formula; space group; system; theory; remark; result; measured
HfZrTiO6; P3m1; -; MACE-MPA-0 (machine-learned potential); -; lowest Γ-point phonon frequency excluding acoustic modes (imaginary reported as negative) -90.14 cm^-1; -
HfPtVS₆; P3̄1c; -; r2SCAN+D3(BJ); -; average volume per atom 19.8 Å³ per atom; -
NbMn₈Ni₃; P3m1; -; GGA-PBEsol; -; "ρ 8.716 g/cm3; average nearest-neighbor distance 2.343 Å; unit-cell edge length a 4.578 Å; unit-cell edge length c 7.437 Å; ⟨d⟩ from the Ni site to its 16 NNs 2.697 Å"; -
Ga₂Al₄P₃Sb₃; P4̄m2; -2.4% equibiaxial strain in (001); MACE-MPA-0 (machine-learned potential); -; average volume per atom 24.3 Å³ per atom; -
CoNiCu; P3m1; at 8 gigapascals; rMS-RPBEl; -; average volume per atom 10.6 Å³ per atom; -
Ni3AgSb2Bi; Cm; -1.5% uniaxial strain along [001]; r²SCAN; -; "unit-cell edge length a 12.58 Å; b 4.128 Å; unit-cell edge length c 4.966 Å; ρ 9.630 g/cm3; average nearest-neighbor distance 2.550 Å; shortest Ag nearest-neighbour distance 2.679 Å"; -
TiMoSe₂Te₂; P3m1; +2.4% biaxial strain parallel to (0001), zero out-of-plane strain; r2SCAN+rVV10; doubtful: the average over energy may be far from the value at the Fermi level itself, and can even change the other way; N(E) within ~0.2 eV of E_F 0.296 states/eV per atom; -
face-centered cubic argon; -; +0.8% equibiaxial strain in (111); LDA; -; "E_strain 0.172 meV per atom; half-trace of the in-plane stress tensor (compression negative) 0.113 GPa"; -
SrGe₂Te₃; P3̄m1; -; HSE12; -; lowest Γ-point phonon frequency excluding acoustic modes (imaginary reported as negative) -70.88 cm^-1; -
In3Ag2Co2Sb3; P3m1; on the lattice of In3Cu2Co2Sb3; PET-OMat-S (machine-learned potential); -; "C44 42.90 GPa; ν_H 0.379; v_L (polycrystal) 4.084 km s⁻¹; shear sound speed (polycrystalline) 1.803 km s⁻¹; elastic-constant Debye temperature T_D 223.4 K"; -
C₆H₆S₆; P2₁/c; at 3 gigapascals; LDA; -; calculated E_g^dir 2.104 eV; -
V₃PtN; Pm3̄m; -; PBEsol+DMFT; -; "largest persistent d-electron local moment in the paramagnet 0.373 μ_B; largest instantaneous d-shell moment m_inst 1.880 μ_B; quasiparticle mass renormalisation 1.495"; -
cinnabar CdTe; P3121; -; GGA-PBEsol; doubtful: the gap is so narrow that the bands may be crossed or inverted; calculated E_g^dir 0.205 eV; CdTe (zinc blende, F-43m): band gap 1.5 eV
GaGeBi₂; Fm3̄m; -; AM05; doubtful; "N(E) within ~0.2 eV of E_F 0.596 states/eV per atom; average Fermi velocity 9.922 10⁵ m/s"; -
VFeCoNi; Pmmm; -; GGA-PBEsol; doubtful; bulk elastic modulus 235 GPa; -
Ba₂CuCl₆; I4/mmm; -; SevenNet-0 (machine-learned potential); -; lowest Γ-point phonon frequency excluding acoustic modes (imaginary reported as negative) 19.35 cm^-1; -
USbS; I4/mmm; -; PBEsol+SOC; -; "N(E) within ~0.2 eV of E_F 1.415 states/eV per atom; largest on-site spin moment 1.911 μ_B; largest magnitude of the atomic orbital moment μ_L 2.356 μ_B"; -
MgIn₂Te₄ (magnesium indium telluride); Ama2; -; MACE-MPA-0 (machine-learned potential); -; average volume per atom 36.8 Å³ per atom; -
KAg₃HfTe₄; P4̄3m; -; MVS; -; electron effective mass 0.90 mₑ; -
MnRuRhGe; F4̄3m; -3% equibiaxial strain in (001); MACE-MPA-0 (machine-learned potential); -; "E_strain 16.97 meV per atom; half-trace of the in-plane stress tensor (compression negative) -5.865 GPa"; -
SbB₃N₄; Cm; -; rev-vdW-DF2; -; average volume per atom 11.5 Å³ per atom; -
pyrochlore Lu₂Pt₂O₇; -; -1.2% equibiaxial strain in (111); GGA-PBEsol; -; electron effective mass 1.13 mₑ; -
InAl₅P₂As₄; P3m1; at 1 gigapascals; r²SCAN; -; hole effective mass (harmonic mean over directions) 0.314 mₑ; -
Ca₂BiI; R3̄m; in the unit cell of Sr₂BiI; r²SCAN; -; "average nearest-neighbor distance 3.359 Å; ⟨d⟩ from the Ca site to its 6 NNs 3.475 Å"; -
MnCuS2; R-3m; on the lattice of MnPdS2; GGA-PBEsol; -; "average nearest-neighbor distance 2.238 Å; ⟨d⟩ from the Cu site to its 2 NNs 2.224 Å"; -
Sc2GaZn; Fm-3m; -; GGA-PBEsol; without LO-TO splitting; highest-frequency Γ mode without LO–TO splitting 236 cm^-1; -
NiSbSn; R3̄m; -; rMS-RPBEl; -; N(E) within ~0.2 eV of E_F 0.510 states/eV per atom; -
Pt2CuAl4; R-3m; -; GAM; -; N(E) within ~0.2 eV of E_F 0.313 states/eV per atom; -
Ti2SiGe; Pmmm; -; PET-OMat-S (machine-learned potential); -; enthalpy of formation -0.49 eV atom⁻¹; -
Ni₈Mg; I4/mmm; in the unit cell of Ni₈Al; HISS; -; magnetization M 0.62 μB/atom; -
Ba2CdO3; I4/mmm; -; SevenNet-l3i5 (machine-learned potential); -; bulk elastic modulus 49 GPa; -
Mo₂Ir₃Au₃; Pmmn; -; MACE-MPA-0 (machine-learned potential); without LO-TO splitting; highest-frequency Γ mode without LO–TO splitting 199 cm^-1; -